Task: estimate the DFT-PBE result for zinc blende CGe.
Answer: a 4.605 angstrom

Task: estimate the DFT-PBE result for GeN8Si5 (Pm, monoclinic).
Answer: a 7.718 angstrom, cell length b 2.955 angstrom and lattice constant c 7.742 angstrom

Task: estimate the DFT-r2SCAN result for Zn at the Hg position (ZnHg) in CdHgTe2 (P3m1, trigonal) (1-in-9 replacement).
Answer: a 4.619 angstrom, lattice constant c 7.582 angstrom, mean distance between the dopant and its 4 nearest neighbours 2.680 angstrom and lattice volume change on a per-atom basis -1.229 %

In the lab, MoSe2 (P63/mmc) shows a = 3.3, c = 12.8 Å (hexagonal).
Q: What does PBE+D3(BJ) give for 2H-MoSe2 (P63/mmc)?
A: The a is 3.278 angstrom and the lattice constant c is 12.72 angstrom.